Simulation summary

cubic PtLi$_7$ (Fm-3m) (biaxial ε$_∥$ = +3%, (001) plane) was studied in DFT (r2SCAN) (remark: doubtful), where its volume equals 15.6 Å³ per atom.
orthorhombic Hf$_2$Ir$_3$Ni$_3$ (Pmmm) ((010)-plane biaxial strain: +1.5%, cell clamped out of plane) was studied in DFT (r2SCAN), where its mean distance to the nearest neighbour equals 2.719 Å, its shortest distance from Ir to its first shell of neighbours equals 2.707 Å and its longest distance from Ir to its first shell of neighbours equals 2.757 Å.
monoclinic C$_6$I$_6$ (P2$_1$/c) (biaxial ε$_∥$ = -1.5%, (001) plane) was studied in DFT-LDA, where its calculated smallest direct gap equals 1.071 eV.
tetragonal MgVF$_6$ (P4/mmm) (P4/mmm-ordered, unlike-pair fraction 33%) was studied in DFT (PBEsol), where its density of states within about 0.4 eV of the Fermi level equals 0.444 states/eV per atom, its spin polarisation near the Fermi level equals 73.75 %, its largest spin moment on one atom equals 1.084 μB and its energy relative to the Fm-3m order equals 167.6 meV/atom.
Within DFT-LDA, trigonal MnS$_2$ (P-3m1) is found to have an orbital moment of the most magnetic element of -0.001 μB.
Within DFT (PBEsol), cubic FePtPdCu (F-43m) is found to have a magnetic moment of 0.94 μB per atom.
Within hybrid DFT (HSE06), In5GaAl2N4Sb4 (Pm) is found to have a calculated band gap of 0.00 eV.
trigonal Ba$_2$Li$_6$In (P-3m1) (+1.5% axial strain in the [0001] direction) was studied in DFT-LDA (remark: doubtful: the k-mesh, or the interpolation on it, may be too coarse), where its density of states within about 0.2 eV of the Fermi level equals 0.616 states/eV per atom, its energy relative to the unstrained cell equals 0.123 meV/atom and its uniaxial stress, positive in tension equals 0.246 GPa.
Within PET-OMAD-S (machine-learned potential), tetragonal MgLa$_2$Cu$_3$Al$_4$ (P-4m2) (remark: doubtful: it relaxed to a cell whose proportions differ from the given one's by over 8%) is found to have a volume of 19.2 Å³ per atom.
Within hybrid DFT (HSE06), trigonal Hf$_2$ZrSiC$_4$ (P3m1) (P3m1-ordered, unlike-pair fraction 40%) is found to have a volume of 14.6 Å³ per atom.
tetragonal CrNi$_6$Al (P4/mmm) was studied in PBEsol+DMFT, where its calculated band gap equals 0.00 eV.
Within DFT (PBEsol), hexagonal Sr$_2$NiAg (P6$_3$/mmc) is found to have a volume of 31.6 Å³ per atom.
ScV3CoO8 (Cc) was studied in DFT (r2SCAN), where its largest spin moment on one atom equals 2.630 μB.
2H-TaS$_2$ (+1.2% axial strain in the [1-100] direction) was studied in r²SCAN+rVV10, where its density of states within about 0.2 eV of the Fermi level equals 0.768 states/eV per atom, its energy relative to the unstrained cell equals 1.703 meV/atom and its uniaxial stress, positive in tension equals 2.218 GPa.
Within DFT (r2SCAN), trigonal Ca$_2$AsI (P3m1) is found to have an electron effective mass of 0.76 electron masses.
Within hybrid DFT (HSE06), orthorhombic Li$_9$BiSb$_2$ (Immm) (biaxial ε$_∥$ = -1.5%, (001) plane) is found to have a longest distance from Li to its first shell of neighbours of 3.298 Å and a strain normal to the (001) plane of 0.246 %.
Within DFT (PBEsol), cubic CuAuAgIn (F-43m) is found to have a density of states within about 0.2 eV of the Fermi level of 0.262 states/eV per atom and a mean Fermi velocity of 13.36 10⁵ m/s.
Within SevenNet-l3i5 (machine-learned potential), tetragonal AuGaTeSe (P4mm) is found to have a volume of 23.6 Å³ per atom.
Within v2-sregTM, tetragonal MnPd$_2$In (I4/mmm) is found to have a calculated band gap of 0.00 eV.
Within DFT (PBEsol), cubic Hg$_4$STe$_3$ (P-43m) ((001)-plane biaxial strain: +1.5%, cell clamped out of plane) is found to have an energy relative to the unstrained cell of 4.023 meV/atom and a mean in-plane stress, positive in tension of 1.322 GPa.
monoclinic CaSeF (C2/m) was studied in DFT (r2SCAN), where its lowest optical phonon at the zone centre (negative if imaginary) equals -40.95 cm⁻¹, its mean electronic relative permittivity equals 3.631 and its long-wavelength refractive index (mean over directions) equals 1.905.
Within MACE-MPA-0 (machine-learned potential), Ti3IrPt2Si3 (P3m1) is found to have a bulk modulus of 137 GPa.
orthorhombic RuNi$_6$Cu$_5$ (Immm) was studied in DFT (PBEsol), where its density of states within about 0.4 eV of the Fermi level equals 1.155 states/eV per atom, its spin polarisation near the Fermi level equals -15.84 % and its largest spin moment on one atom equals 0.765 μB.
monoclinic Co$_2$Pt$_2$Ni$_3$ (C2/m) (+2.4% axial strain in the [010] direction) was studied in DFT (PBEsol), where its longest distance from Ni to its first shell of neighbours equals 2.617 Å and its mean transverse strain equals -0.860 %.